Relaxed structures from a DFT study of PF3 adsorbed on Al/Ru-terminated RuAl(110)

They can include metastable forms and reference structures, such as a clean host or a free molecule. Learned potentials proposed many of the starting structures, and made any amorphous part.

A slab (Al32F3PRu32), relaxed in rev-vdW-DF2 with the first 32 atoms held:
68
Lattice="10.3674 0 0 -3.4558 9.7744 0 0 0 22.5" pbc="T T F"
Ru 0.864 1.222 6
Al 3.456 1.222 6
Ru 6.048 1.222 6
Al 8.639 1.222 6
Al 0 3.665 6
Ru 2.592 3.665 6
Al 5.184 3.665 6
Ru 7.776 3.665 6
Ru -0.864 6.109 6
Al 1.728 6.109 6
Ru 4.32 6.109 6
Al 6.912 6.109 6
Al -1.728 8.553 6
Ru 0.864 8.553 6
Al 3.456 8.553 6
Ru 6.048 8.553 6
Al 0 0 8.116
Ru 2.592 0 8.116
Al 5.184 0 8.116
Ru 7.776 0 8.116
Ru -0.864 2.444 8.116
Al 1.728 2.444 8.116
Ru 4.32 2.444 8.116
Al 6.912 2.444 8.116
Al -1.728 4.887 8.116
Ru 0.864 4.887 8.116
Al 3.456 4.887 8.116
Ru 6.048 4.887 8.116
Ru -2.592 7.331 8.116
Al 0 7.331 8.116
Ru 2.592 7.331 8.116
Al 5.184 7.331 8.116
Ru 0.851 1.233 10.211
Al 3.445 1.207 10.21
Ru 6.036 1.23 10.221
Al 8.63 1.21 10.223
Al 0.008 3.679 10.211
Ru 2.602 3.659 10.21
Al 5.195 3.681 10.21
Ru 7.788 3.658 10.211
Ru -0.875 6.117 10.211
Al 1.719 6.098 10.21
Ru 4.305 6.117 10.21
Al 6.899 6.095 10.21
Ru 0.875 8.543 10.21
Ru 6.056 8.546 10.22
Al -1.719 8.569 10.211
Al 3.464 8.567 10.222
Ru 2.592 0.001 12.312
Al 10.358 0 12.339
Al 1.727 2.442 12.341
Al 6.917 2.435 12.338
Ru -0.844 2.471 12.287
Ru 4.308 2.451 12.279
Ru 0.867 4.89 12.308
Al 3.461 4.889 12.341
Ru 6.049 4.887 12.312
Al 8.638 4.886 12.342
Ru -2.581 7.322 12.28
Al 0.001 7.336 12.342
Ru 2.576 7.307 12.289
Al 5.178 7.337 12.34
Al 1.737 9.769 12.339
Ru 7.78 0.003 12.454
P 7.789 0.048 14.642
F 8.748 1.049 15.425
F 6.469 0.403 15.457
F 4.71 8.526 15.483

A slab (Al32F3PRu32), relaxed in rev-vdW-DF2 with the first 32 atoms held:
68
Lattice="10.3674 0 0 -3.4558 9.7744 0 0 0 22.5" pbc="T T F"
Ru 0.864 1.222 6
Al 3.456 1.222 6
Ru 6.048 1.222 6
Al 8.639 1.222 6
Al 0 3.665 6
Ru 2.592 3.665 6
Al 5.184 3.665 6
Ru 7.776 3.665 6
Ru -0.864 6.109 6
Al 1.728 6.109 6
Ru 4.32 6.109 6
Al 6.912 6.109 6
Al -1.728 8.553 6
Ru 0.864 8.553 6
Al 3.456 8.553 6
Ru 6.048 8.553 6
Al 0 0 8.116
Ru 2.592 0 8.116
Al 5.184 0 8.116
Ru 7.776 0 8.116
Ru -0.864 2.444 8.116
Al 1.728 2.444 8.116
Ru 4.32 2.444 8.116
Al 6.912 2.444 8.116
Al -1.728 4.887 8.116
Ru 0.864 4.887 8.116
Al 3.456 4.887 8.116
Ru 6.048 4.887 8.116
Ru -2.592 7.331 8.116
Al 0 7.331 8.116
Ru 2.592 7.331 8.116
Al 5.184 7.331 8.116
Ru 0.854 1.229 10.22
Al 3.447 1.211 10.223
Ru 6.036 1.232 10.211
Al 8.629 1.207 10.21
Al 0.011 3.68 10.21
Ru 2.605 3.658 10.211
Al 5.192 3.677 10.211
Ru 7.785 3.659 10.211
Ru -0.877 6.116 10.21
Al 1.717 6.095 10.21
Ru 4.31 6.116 10.211
Al 6.904 6.098 10.21
Ru 0.873 8.546 10.22
Ru 6.058 8.543 10.21
Al -1.719 8.565 10.222
Al 3.465 8.568 10.211
Al 5.173 0.001 12.339
Ru 7.774 0.002 12.312
Al 1.731 2.435 12.339
Al 6.91 2.442 12.341
Ru 4.338 2.471 12.289
Ru 9.49 2.452 12.28
Al -1.724 4.89 12.341
Ru 0.865 4.888 12.312
Al 3.454 4.886 12.341
Ru 6.05 4.891 12.307
Al -0.007 7.337 12.339
Ru 2.602 7.322 12.28
Al 5.184 7.337 12.342
Ru 7.758 7.308 12.29
Al -3.449 9.771 12.338
Ru 2.593 0.003 12.453
P 2.61 0.037 14.641
F 3.447 1.139 15.426
F 1.262 0.224 15.465
F -0.31 8.563 15.471

A slab (Al32F3PRu32), relaxed in rev-vdW-DF2 with the first 32 atoms held:
68
Lattice="10.3674 0 0 -3.4558 9.7744 0 0 0 22.5" pbc="T T F"
Ru 0.864 1.222 6
Al 3.456 1.222 6
Ru 6.048 1.222 6
Al 8.639 1.222 6
Al 0 3.665 6
Ru 2.592 3.665 6
Al 5.184 3.665 6
Ru 7.776 3.665 6
Ru -0.864 6.109 6
Al 1.728 6.109 6
Ru 4.32 6.109 6
Al 6.912 6.109 6
Al -1.728 8.553 6
Ru 0.864 8.553 6
Al 3.456 8.553 6
Ru 6.048 8.553 6
Al 0 0 8.116
Ru 2.592 0 8.116
Al 5.184 0 8.116
Ru 7.776 0 8.116
Ru -0.864 2.444 8.116
Al 1.728 2.444 8.116
Ru 4.32 2.444 8.116
Al 6.912 2.444 8.116
Al -1.728 4.887 8.116
Ru 0.864 4.887 8.116
Al 3.456 4.887 8.116
Ru 6.048 4.887 8.116
Ru -2.592 7.331 8.116
Al 0 7.331 8.116
Ru 2.592 7.331 8.116
Al 5.184 7.331 8.116
Ru 0.875 1.211 10.21
Al 3.465 1.235 10.222
Ru 6.057 1.215 10.22
Al 8.649 1.237 10.211
Al -0.01 3.65 10.21
Ru 2.581 3.673 10.221
Al 5.175 3.653 10.223
Ru 7.764 3.675 10.211
Ru -0.853 6.102 10.211
Al 1.74 6.124 10.21
Ru 4.334 6.101 10.211
Al 6.921 6.121 10.211
Al -1.736 8.541 10.21
Al 3.445 8.538 10.21
Ru 0.85 8.56 10.21
Ru 6.038 8.56 10.211
Al 0 0.005 12.342
Al 5.178 0.006 12.339
Ru -0.864 2.445 12.313
Al 1.736 2.438 12.338
Al 6.902 2.444 12.339
Ru 0.852 4.895 12.279
Al 3.462 4.878 12.338
Ru 6.067 4.914 12.288
Al 8.638 4.885 12.341
Ru -2.589 7.334 12.308
Al 0.005 7.333 12.341
Ru 2.593 7.33 12.313
Al 5.182 7.329 12.342
Ru -0.881 9.75 12.289
Ru 4.331 9.766 12.28
Ru 4.323 2.445 12.454
P 4.319 2.484 14.642
F 3.014 2.905 15.45
F 5.324 3.43 15.436
F 4.621 1.165 15.48

A slab (Al32F3PRu32), relaxed in rev-vdW-DF2 with the first 32 atoms held:
68
Lattice="10.3674 0 0 -3.4558 9.7744 0 0 0 22.5" pbc="T T F"
Ru 0.864 1.222 6
Al 3.456 1.222 6
Ru 6.048 1.222 6
Al 8.639 1.222 6
Al 0 3.665 6
Ru 2.592 3.665 6
Al 5.184 3.665 6
Ru 7.776 3.665 6
Ru -0.864 6.109 6
Al 1.728 6.109 6
Ru 4.32 6.109 6
Al 6.912 6.109 6
Al -1.728 8.553 6
Ru 0.864 8.553 6
Al 3.456 8.553 6
Ru 6.048 8.553 6
Al 0 0 8.116
Ru 2.592 0 8.116
Al 5.184 0 8.116
Ru 7.776 0 8.116
Ru -0.864 2.444 8.116
Al 1.728 2.444 8.116
Ru 4.32 2.444 8.116
Al 6.912 2.444 8.116
Al -1.728 4.887 8.116
Ru 0.864 4.887 8.116
Al 3.456 4.887 8.116
Ru 6.048 4.887 8.116
Ru -2.592 7.331 8.116
Al 0 7.331 8.116
Ru 2.592 7.331 8.116
Al 5.184 7.331 8.116
Ru 0.856 1.227 10.211
Al 3.449 1.211 10.211
Ru 6.036 1.228 10.21
Al 8.63 1.209 10.211
Al 0.009 3.679 10.21
Ru 2.603 3.655 10.21
Al 5.192 3.676 10.223
Ru 7.784 3.659 10.219
Ru -0.874 6.118 10.21
Al 1.719 6.094 10.21
Ru 4.311 6.115 10.221
Al 6.904 6.097 10.223
Ru 0.873 8.546 10.211
Ru 6.061 8.546 10.21
Al -1.72 8.562 10.21
Al 3.467 8.566 10.21
Al 5.186 0.002 12.341
Ru -0.852 2.436 12.282
Al 1.729 2.446 12.342
Ru 4.301 2.417 12.29
Al 6.909 2.451 12.339
Ru 0.865 4.886 12.311
Al 3.466 4.884 12.338
Al 8.632 4.89 12.339
Al 0 7.325 12.341
Ru 2.581 7.34 12.28
Al 5.192 7.323 12.338
Ru -2.574 7.356 12.29
Ru -0.865 9.771 12.306
Ru 4.319 9.773 12.311
Al 6.908 9.773 12.342
Ru 6.048 4.884 12.452
P 6.013 4.886 14.64
F 5.647 3.562 15.445
F 5.031 5.85 15.441
F 7.32 5.244 15.475

A slab (Al32F3PRu32), relaxed in rev-vdW-DF2 with the first 32 atoms held:
68
Lattice="10.3674 0 0 -3.4558 9.7744 0 0 0 22.5" pbc="T T F"
Ru 0.864 1.222 6
Al 3.456 1.222 6
Ru 6.048 1.222 6
Al 8.639 1.222 6
Al 0 3.665 6
Ru 2.592 3.665 6
Al 5.184 3.665 6
Ru 7.776 3.665 6
Ru -0.864 6.109 6
Al 1.728 6.109 6
Ru 4.32 6.109 6
Al 6.912 6.109 6
Al -1.728 8.553 6
Ru 0.864 8.553 6
Al 3.456 8.553 6
Ru 6.048 8.553 6
Al 0 0 8.116
Ru 2.592 0 8.116
Al 5.184 0 8.116
Ru 7.776 0 8.116
Ru -0.864 2.444 8.116
Al 1.728 2.444 8.116
Ru 4.32 2.444 8.116
Al 6.912 2.444 8.116
Al -1.728 4.887 8.116
Ru 0.864 4.887 8.116
Al 3.456 4.887 8.116
Ru 6.048 4.887 8.116
Ru -2.592 7.331 8.116
Al 0 7.331 8.116
Ru 2.592 7.331 8.116
Al 5.184 7.331 8.116
Ru 0.852 1.233 10.211
Al 3.446 1.207 10.21
Ru 6.038 1.229 10.22
Al 8.631 1.21 10.223
Al 0.008 3.678 10.211
Ru 2.602 3.659 10.211
Al 5.195 3.68 10.21
Ru 7.789 3.658 10.211
Ru -0.875 6.117 10.211
Al 1.719 6.097 10.21
Ru 4.306 6.116 10.21
Al 6.9 6.094 10.21
Ru 0.875 8.542 10.21
Ru 6.058 8.546 10.221
Al -1.718 8.569 10.21
Al 3.465 8.566 10.222
Ru 2.59 0.002 12.313
Al 10.356 0.002 12.338
Al 1.727 2.442 12.341
Al 6.915 2.435 12.339
Ru -0.845 2.471 12.288
Ru 4.308 2.451 12.28
Ru 0.865 4.891 12.308
Al 3.46 4.89 12.342
Ru 6.048 4.888 12.312
Al 8.637 4.886 12.341
Ru -2.581 7.322 12.279
Al 0 7.337 12.342
Ru 2.575 7.308 12.289
Al 5.176 7.337 12.338
Al 1.735 9.771 12.339
Ru 7.776 0.004 12.454
P 7.808 0.027 14.642
F 8.469 1.244 15.428
F 5.087 8.65 15.46
F 2.999 9.768 15.479
